| Formula | Space group | Case | Theory | Volume [A^3/atom] |
|---|---|---|---|---|
| ZnAlCl4 | P-1 | - | HSE06+D3(BJ) | 25.5 |
| MgCuTe2 | Amm2 | - | PET-MAD-S 1.6 (machine-learned potential) | 25.4 |
| NbTa5 | Cmmm | - | SevenNet-l3i5 (machine-learned potential) | 18.3 |
| Pb2Mg2SeSTe2 | Pm | - | GGA-PBEsol | 26.3 |
| TaNiGa | F-43m | -1% biaxial strain parallel to (001) | B1WC | 14.9 |
| Cu2InSbO6 | R3 | - | r²SCAN | 11.2 |
| K2Li2ZrSe4 | C2/m | - | r2SCAN+D3(BJ)-ATM | 24.0 |
| Y2FeZnC | P4/mmm | - | HSEsol | 17.3 |
| zinc-blende BeS | F-43m | - | GGA-PBEsol | 14.2 |
| CuCd2 | Fm-3m | - | DFT-LDA | 18.8 |
| Cu4S3O | I-42m | - | GGA-PBEsol | 15.4 |
| Ti2PS2 | C2/m | - | r2SCAN+D3(BJ) | 17.5 |
| Cs2Te | Fm-3m | - | rSCAN | 60.2 |
| Rb2Ag2TiSe4 | C222 | - | rMS-RPBEl | 31.2 |
| Hg3SSe2 | P3m1 | - | Stillinger-Weber (force field) | 27.1 |
| CuInSnTe3Se | P1 | - | DFT-LDA | 29.6 |